When wurtzite AlN co-doped with Mg (4.17% of cation sites) and Hf (4.17% of cation sites) (stress-free, one Al44Mg2Hf2N48 SQS, homogeneous ferroelectric reversal along the path through the layered-hexagonal nonpolar reference) is calculated with PBEsol (remark: not checked against measurements), the switching barrier is 158.3 meV per formula unit, the energy of the reversed state relative to the start, with the dopants left in place is 2.5 meV per formula unit and the spontaneous polarization (half the charge switched along c) is 129.3 μC/cm².
When orthorhombic Pca2_1 HfO2:Ca (3.12% of cation sites) with compensating vacancies on 1.56% and additional uncompensated vacancies on 1.56% of the O sites (zero stress, one Hf31CaO62 SQS supercell, best unconstrained minimum-energy path found for switching 32 f.u.) is calculated with PBEsol (remark: not checked against measurements; a path that begins at a vacancy wasn't tried), the switching barrier is 54.3 meV per formula unit.
We ran PBEsol on polar orthorhombic (Pca21) ZrO2 with Gd on 6.25% of the cation sites and Nb on 6.25% of the cation sites (stress-free, one quasi-random Zr28Gd2Nb2O64 cell, lowest unconstrained path found for polarization reversal in 32 formula units) (remark: not checked against measurements) and found that its switching barrier is 25.9 meV per formula unit.
We ran r2SCAN+rVV10 on wz-Ga0.75Sc0.25N with a cation-site Lu concentration of 16.7% (zero stress, one Ga28Sc12Lu8N48 SQS supercell, best unconstrained minimum-energy path found for switching 48 f.u.) (remark: not checked against measurements) and found that its switching barrier is 67.3 meV per formula unit.
When wurtzite GaN co-doped with Ca (12.5% of cation sites) and Ti (12.5% of cation sites) (zero stress, one Ga36Ca6Ti6N48 SQS supercell, best unconstrained minimum-energy path found for switching 48 f.u.) is calculated with r2SCAN (remark: not checked against measurements), the switching barrier is 75.4 meV per formula unit.
When wz-GaN containing compensating V_cation (2.08% of cation sites) and V_N (2.08% of N sites) (Ga47N47 cell relaxed to zero stress, spatially uniform P reversal passing through the layered hexagonal configuration) is calculated with r2SCAN+rVV10 (remark: not checked against measurements), the switching barrier is 417.7 meV per formula unit and the energy of the reversed state relative to the start, with the dopants left in place is -0.1 meV per formula unit.
We ran PBEsol on ZrO2:(Ga,Ta) in the polar Pca2₁ phase, on 3.12% and 3.12% of cation sites respectively (zero stress, one Zr30GaTaO64 SQS supercell, best unconstrained minimum-energy path found for switching 32 f.u.) (remark: not checked against measurements) and found that its switching barrier is 22.4 meV per formula unit.
When Si-doped polar orthorhombic HfO2 (Pca2₁) with Si on 3.12% of cation sites (zero stress, one Hf31SiO64 SQS supercell, best unconstrained minimum-energy path found for switching 32 f.u.) is calculated with r2SCAN+rVV10 (remark: not checked against measurements), the switching barrier is 31.7 meV per formula unit.
We ran r2SCAN on polar orthorhombic (Pca21) Hf0.5Zr0.5O2 with Sc on 6.25% of the cation sites, compensating vacancies on 1.56% of the O sites and uncompensated vacancies on 3.12% of the O sites (stress-free, one quasi-random Hf15Zr15Sc2O61 cell, lowest unconstrained path found for polarization reversal in 32 formula units) (remark: not checked against measurements; its saddle is one of uniform reversal; a path that begins at a vacancy wasn't tried) and found that its switching barrier is 43.5 meV per formula unit.
When wurtzite AlN with Mg on 12.5% of the cation sites and Si on 12.5% of the cation sites (stress-free, one quasi-random Al36Mg6Si6N48 cell, lowest unconstrained path found for polarization reversal in 48 formula units) is calculated with r2SCAN+rVV10 (remark: not checked against measurements), the switching barrier is 78.2 meV per formula unit.
When HfO2:(Lu,Ta) in the polar Pca2₁ phase, on 12.5% and 12.5% of cation sites respectively (σ = 0, one Hf24Lu4Ta4O64 SQS supercell, coherent polarization reversal with polar/spacer layer exchange) is calculated with r2SCAN+rVV10 (remark: not checked against measurements; another path to the same state is lower), the switching barrier is 74.3 meV per formula unit.
We ran LDA on Ce-doped polar orthorhombic Hf0.5Zr0.5O2 (Pca2₁) with Ce on 6.25% of cation sites ((001)-oriented film at +2% epitaxial strain, biaxial, one Hf15Zr15Ce2O64 special quasirandom structure, uniform switching in which polar layers become spacers and vice versa) (remark: not checked against measurements) and found that its switching barrier is 24.6 meV per formula unit, its energy of the reversed state relative to the start, with the dopants left in place is -0.2 meV per formula unit and its spontaneous polarization (half the charge switched along c) is 47.8 μC/cm².
When B4-type AlN with 16.7% of its cation sites occupied by In, columnar dopant ordering along the c axis (Al40In8N48 cell relaxed to zero stress, spatially uniform P reversal passing through the layered hexagonal configuration) is calculated with HSE06 on r2SCAN+rVV10 geometries (remark: not checked against measurements), the switching barrier is 329.3 meV per formula unit.
We ran PBEsol on wz-GaN with a cation-site Yb concentration of 33.3% (zero stress, one Ga32Yb16N48 SQS supercell, best unconstrained minimum-energy path found for switching 48 f.u.) (remark: not checked against measurements) and found that its switching barrier is 62.6 meV per formula unit.
When polar orthorhombic (Pca21) HfO2 ((011) film, -1% biaxial strain, homogeneous switching via the tetragonal phase) is calculated with LDA (remark: not checked against measurements), the switching barrier is 76.6 meV per formula unit and the spontaneous polarization (half the charge switched along c) is 58.7 μC/cm².
We ran LDA on wurtzite AlN with Gd on 33.3% of the cation sites ((0001) film at -2% biaxial strain, one quasi-random Al32Gd16N48 cell, uniform polarization reversal through the layered hexagonal structure) (remark: not checked against measurements) and found that its switching barrier is 465.0 meV per formula unit and its energy of the reversed state relative to the start, with the dopants left in place is 4.5 meV per formula unit.
We ran PBEsol on polar orthorhombic (Pca21) Hf0.5Zr0.5O2 with Ti on 6.25% of the cation sites ((111) film at +1% biaxial strain, one quasi-random Hf15Zr15Ti2O64 cell, uniform polarization reversal with oxygen crossing the cation planes, through Pbcm) (remark: not checked against measurements) and found that its switching barrier is 148.6 meV per formula unit, its energy of the reversed state relative to the start, with the dopants left in place is 1.5 meV per formula unit and its spontaneous polarization (half the charge switched along c) is 70.2 μC/cm².
When polar Pca2₁ Hf0.5Zr0.5O2 with cation-site Nb and anion-site N fractions of 6.25% and 3.12% respectively (fully relaxed, one Hf15Zr15Nb2O62N2 SQS, uniform switching through the tetragonal P4_2/nmc structure) is calculated with LDA (remark: not checked against measurements), the switching barrier is 51.6 meV per formula unit, the energy of the reversed state relative to the start, with the dopants left in place is -2.6 meV per formula unit and the spontaneous polarization (half the charge switched along c) is 56.3 μC/cm².
We ran HSE06 on r2SCAN+rVV10 geometries on polar orthorhombic (Pca21) HfO2 with Gd on 6.25% of the cation sites, Ce on 3.12% of the cation sites and compensating vacancies on 1.56% of the O sites (stress-free, one quasi-random Hf29Gd2CeO63 cell, uniform polarization reversal with the polar and spacer layers swapping roles) (remark: not checked against measurements; may be too low, as this method's own top may lie elsewhere; another path to the same state is lower) and found that its switching barrier is 50.4 meV per formula unit.
When wz-Al0.75Sc0.25N with a cation-site Y concentration of 16.7% (film orientation (0001), -2% biaxial strain, single quasi-random Al28Sc12Y8N48 supercell, lowest unconstrained path located for switching 48 formula units) is calculated with PBEsol (remark: not checked against measurements), the switching barrier is 46.9 meV per formula unit.
When Sn-doped polar orthorhombic Hf0.5Zr0.5O2 (Pca2₁) with Sn on 6.25% of cation sites (fully relaxed, one Hf15Zr15Sn2O64 SQS, uniform switching through the tetragonal P4_2/nmc structure) is calculated with LDA (remark: not checked against measurements), the switching barrier is 53.7 meV per formula unit, the energy of the reversed state relative to the start, with the dopants left in place is 1.0 meV per formula unit and the spontaneous polarization (half the charge switched along c) is 55.3 μC/cm².
When polar orthorhombic (Pca21) Hf0.5Zr0.5O2 with Nb on 12.5% of the cation sites and compensating vacancies on 3.12% of the cation sites (stress-free, one quasi-random Zr14Hf13Nb4O64 cell, lowest unconstrained path found for polarization reversal in 32 formula units) is calculated with r2SCAN (remark: not checked against measurements), the switching barrier is 38.0 meV per formula unit.
We ran PBEsol on polar o-ZrO2 with 3.12% of the cations replaced by Ca and 1.56% of the O sites left vacant as compensation ((111) film with εxx = εyy = 0% in the film plane, one Zr31CaO63 SQS supercell, homogeneous reversal via space group Pbcm, O atoms traversing the cation planes) (remark: not checked against measurements) and found that its switching barrier is 136.7 meV per formula unit, its energy of the reversed state relative to the start, with the dopants left in place is -0.1 meV per formula unit and its spontaneous polarization (half the charge switched along c) is 65.2 μC/cm².
We ran r2SCAN+rVV10 on polar orthorhombic (Pca21) HfO2 with Y on 3.12% of the cation sites and Nb on 3.12% of the cation sites (stress-free, one quasi-random Hf30YNbO64 cell, uniform polarization reversal through the tetragonal structure) (remark: not checked against measurements) and found that its switching barrier is 75.0 meV per formula unit, its energy of the reversed state relative to the start, with the dopants left in place is -1.7 meV per formula unit and its spontaneous polarization (half the charge switched along c) is 53.8 μC/cm².